NaCl (sodium chloride) (Fm-3m, no. 225), (100) cleavage, cut between atomic planes 2.80 Å apart, with Na and Cl outermost on both sides by DFT-r2SCAN => rigid decohesion energy at an opening of 0.15 Å 0.020 J/m2, rigid decohesion energy at an opening of 0.3 Å 0.062 J/m2, rigid decohesion energy at an opening of 0.45 Å 0.111 J/m2, rigid decohesion energy at an opening of 0.6 Å 0.161 J/m2, rigid decohesion energy at an opening of 0.8 Å 0.220 J/m2, rigid decohesion energy at an opening of 1.05 Å 0.279 J/m2
Si3N4 (P6_3/m, no. 176), (10-11) cleavage, β-Si3N4-type structure, cut between atomic planes 0.26 Å apart, with N outermost on both sides by DFT-r2SCAN => rigid decohesion energy at an opening of 0.15 Å 0.334 J/m2, rigid decohesion energy at an opening of 0.3 Å 1.084 J/m2, rigid decohesion energy at an opening of 0.45 Å 1.995 J/m2, rigid decohesion energy at an opening of 0.6 Å 2.929 J/m2, rigid decohesion energy at an opening of 0.8 Å 4.088 J/m2, rigid decohesion energy at an opening of 1.05 Å 5.304 J/m2
Co (P6_3/mmc, no. 194), decohesion at a (0001) layer of phosphorus atoms substituting for cobalt, 4.78 P per nm² or 1 per 4 primitive cells of the plane, neutral cell, cut between atomic planes 1.98 Å apart by DFT-PBEsol => rigid decohesion energy at an opening of 2.2 Å 4.106 J/m2, unrelaxed W_sep at large separation 4.390 J/m2
Cu (Fm-3m, no. 225), decohesion at a (111) layer of silver atoms substituting for copper, 4.52 Ag per nm² or 1 per 4 primitive cells of the plane, neutral cell, cut between atomic planes 2.06 Å apart by DFT-r2SCAN => unrelaxed W_sep at large separation 2.836 J/m2
RuSi (ruthenium silicide) (Pm-3m, no. 221), (110) cleavage, cut between atomic planes 2.06 Å apart, with Ru and Si outermost on both sides by DFT-r2SCAN => rigid decohesion energy at an opening of 1.05 Å 2.379 J/m2, rigid decohesion energy at an opening of 1.4 Å 2.869 J/m2, rigid decohesion energy at an opening of 1.9 Å 3.296 J/m2, rigid decohesion energy at an opening of 2.6 Å 3.526 J/m2, rigid decohesion energy at an opening of 3.6 Å 3.636 J/m2, unrelaxed W_sep at large separation 3.679 J/m2
AlN (aluminum nitride) (P6_3mc, no. 186), (01-12) cleavage, wurtzite structure, a corrugated cut whose sides interlock by 0.61 Å, with N outermost on both sides by DFT-r2SCAN (remark: may depend on the slab's thickness; this cut was chosen for its relaxed work, and a flat one may break fewer bonds) => unrelaxed W_sep at large separation 9.090 J/m2
Ru (P63/mmc), cleavage through a sheet of interstitial H in the (0001) plane, 31.58 H per nm² or 2 per primitive cell of the plane, neutral cell, cut between atomic planes 2.13 Å apart by DFT-r2SCAN => unrelaxed W_sep at large separation 3.672 J/m2
Al (Fm-3m, no. 225), (111) cleavage, cut between atomic planes 2.30 Å apart by DFT-r2SCAN => rigid decohesion energy at an opening of 1.05 Å 1.123 J/m2, rigid decohesion energy at an opening of 1.4 Å 1.377 J/m2, rigid decohesion energy at an opening of 1.9 Å 1.600 J/m2, rigid decohesion energy at an opening of 2.6 Å 1.766 J/m2, rigid decohesion energy at an opening of 3.6 Å 1.858 J/m2, unrelaxed W_sep at large separation 1.888 J/m2
WSi2 (I4/mmm), cleavage on the (112) plane, C11b structure, cut between atomic planes 0.67 Å apart, with Si outermost on both sides by DFT-r2SCAN => rigid decohesion energy at an opening of 0.15 Å 0.181 J/m2, rigid decohesion energy at an opening of 0.3 Å 0.624 J/m2, rigid decohesion energy at an opening of 0.45 Å 1.216 J/m2, rigid decohesion energy at an opening of 0.6 Å 1.879 J/m2, rigid decohesion energy at an opening of 0.67 Å 2.197 J/m2, rigid decohesion energy at an opening of 0.8 Å 2.784 J/m2
WC (tungsten carbide) (P-6m2, no. 187), (11-20) cleavage, WC-type structure, cut between atomic planes 1.46 Å apart, with W and C outermost on both sides by DFT-r2SCAN (remark: r2SCAN probably overstates the clean faces' magnetism) => rigid decohesion energy at an opening of 1.05 Å 5.900 J/m2, rigid decohesion energy at an opening of 1.4 Å 7.298 J/m2, rigid decohesion energy at an opening of 1.9 Å 8.282 J/m2, rigid decohesion energy at an opening of 2.6 Å 8.830 J/m2, rigid decohesion energy at an opening of 3.6 Å 9.097 J/m2, unrelaxed W_sep at large separation 9.196 J/m2
Ir (Fm-3m, no. 225), (100) cleavage, cut between atomic planes 1.92 Å apart by DFT-r2SCAN => rigid decohesion energy at an opening of 1.05 Å 4.052 J/m2, rigid decohesion energy at an opening of 1.4 Å 5.050 J/m2, rigid decohesion energy at an opening of 1.9 Å 5.891 J/m2, rigid decohesion energy at an opening of 2.6 Å 6.393 J/m2, rigid decohesion energy at an opening of 3.6 Å 6.591 J/m2, unrelaxed W_sep at large separation 6.638 J/m2
Si (Fd-3m, no. 227), decohesion at a (111) layer of sulfur atoms substituting for silicon, 1.95 S per nm² or 1 per 4 primitive cells of the plane, neutral cell, cut between atomic planes 2.36 Å apart by DFT-r2SCAN => rigid decohesion energy at an opening of 2.2 Å 2.916 J/m2, unrelaxed W_sep at large separation 3.036 J/m2
Al2O3 (aluminum oxide) (R-3c, no. 167), (01-12) cleavage, corundum-type structure, cut between atomic planes 1.35 Å apart, with O outermost on both sides by DFT-r2SCAN => rigid decohesion energy at an opening of 1.05 Å 3.495 J/m2, rigid decohesion energy at an opening of 1.4 Å 4.142 J/m2, rigid decohesion energy at an opening of 1.9 Å 4.627 J/m2, rigid decohesion energy at an opening of 2.6 Å 4.897 J/m2, rigid decohesion energy at an opening of 3.6 Å 5.001 J/m2, unrelaxed W_sep at large separation 5.020 J/m2
ZnO (P63mc), cleavage on the (10-10) plane, wurtzite structure, cut between atomic planes 1.87 Å apart, with Zn and O outermost on both sides by DFT-r2SCAN => rigid decohesion energy at an opening of 0.15 Å 0.141 J/m2, rigid decohesion energy at an opening of 0.3 Å 0.440 J/m2, rigid decohesion energy at an opening of 0.45 Å 0.791 J/m2, rigid decohesion energy at an opening of 0.6 Å 1.133 J/m2, rigid decohesion energy at an opening of 0.8 Å 1.538 J/m2, rigid decohesion energy at an opening of 1.05 Å 1.936 J/m2
MoSi2 (molybdenum silicide) (I4/mmm, no. 139), (110) cleavage, C11b structure, cut between atomic planes 2.26 Å apart, with Mo and Si outermost on both sides by DFT-r2SCAN => rigid decohesion energy at an opening of 1.05 Å 3.015 J/m2, rigid decohesion energy at an opening of 1.4 Å 3.730 J/m2, rigid decohesion energy at an opening of 1.9 Å 4.256 J/m2, rigid decohesion energy at an opening of 2.6 Å 4.547 J/m2, rigid decohesion energy at an opening of 3.6 Å 4.689 J/m2, unrelaxed W_sep at large separation 4.742 J/m2
intermetallic NbAl3 (I4/mmm, no. 139), (100) cleavage, D022 structure, cut between atomic planes 1.92 Å apart, with Nb and Al outermost on both sides by DFT-r2SCAN => rigid decohesion energy at an opening of 1.05 Å 2.609 J/m2, rigid decohesion energy at an opening of 1.4 Å 3.373 J/m2, rigid decohesion energy at an opening of 1.9 Å 3.959 J/m2, rigid decohesion energy at an opening of 2.6 Å 4.234 J/m2, rigid decohesion energy at an opening of 3.6 Å 4.380 J/m2, unrelaxed W_sep at large separation 4.440 J/m2
Rh (Fm-3m, no. 225), decohesion at a (111) layer of lithium atoms substituting for rhodium, 4.0 Li per nm² or 1 per 4 primitive cells of the plane, neutral cell, cut between atomic planes 2.19 Å apart by DFT-r2SCAN => rigid decohesion energy at an opening of 2.2 Å 4.065 J/m2, unrelaxed W_sep at large separation 4.410 J/m2
LiNbO3 (lithium niobium oxide) (R3c, no. 161), (01-12) cleavage, LiNbO3-type structure, cut between atomic planes 0.98 Å apart, with Li outermost on one side and O on the other by DFT-r2SCAN => rigid decohesion energy at an opening of 0.15 Å 0.100 J/m2, rigid decohesion energy at an opening of 0.3 Å 0.328 J/m2, rigid decohesion energy at an opening of 0.45 Å 0.606 J/m2, rigid decohesion energy at an opening of 0.49 Å 0.683 J/m2, rigid decohesion energy at an opening of 0.6 Å 0.895 J/m2, rigid decohesion energy at an opening of 0.8 Å 1.252 J/m2
Pt (Fm-3m, no. 225), (100) cleavage, cut between atomic planes 1.97 Å apart by DFT-r2SCAN (remark: a lower, probably false magnetic state was set aside) => rigid decohesion energy at an opening of 1.05 Å 2.531 J/m2, rigid decohesion energy at an opening of 1.4 Å 3.174 J/m2, rigid decohesion energy at an opening of 1.9 Å 3.716 J/m2, rigid decohesion energy at an opening of 2.6 Å 4.047 J/m2, rigid decohesion energy at an opening of 3.6 Å 4.179 J/m2, unrelaxed W_sep at large separation 4.209 J/m2